Formula, Case, Theory, Remark, Result
bare Mo(110), "ordered monolayer of the thiol C18H38S (R-SH → RS* + ½ H2, R = octadecyl), 4.09 molecules per nm², 2 per cell", rev-vdW-DF2, this kind of calculation missed its lab check; such changes were mostly too negative, work function shift relative to the uncoated surface -1.96 eV
α-cristobalite SiO2(101) with 4.9 single silanols per nm², "ordered monolayer of the silanetriol C2H8O3Si (O-H* + R-Si(OH)3 → O-Si(OH)2R* + H2O, R = ethyl), 2.45 molecules per nm², 1 per cell", rev-vdW-DF2, this kind of calculation missed its lab check; such changes were mostly too negative; the silanes aren't cross-linked, WF shift vs. uncoated substrate (flat-band vacuum-level step) 0.00 eV
alpha-phase Al2O3 with a clean exposed (0001) plane, "ordered monolayer of the phosphonic acid C12H11O3P (R-PO(OH)2 → RPO3H* + H*, R = biphenyl-4-yl, H* on a surface anion), 5.11 molecules per nm², 2 per cell", optB88-vdW on rev-vdW-DF2 geometries, "this kind of calculation missed its lab check; such changes were mostly too negative; protons moved, so the layer isn't quite the equation's product; includes a rearrangement of the surface", WF shift vs. uncoated substrate (flat-band vacuum-level step) -0.25 eV
pristine Cu(100), "ordered monolayer of the thiol C11H24OS (R-SH → RS* + ½ H2, R = 11-hydroxyundecyl), 5.26 molecules per nm², 2 per cell", BEEF-vdW on rev-vdW-DF2 geometries, this kind of calculation missed its lab check; without the metal adatoms that real thiolates bind; such changes were mostly too negative, work function shift relative to the uncoated surface -1.07 eV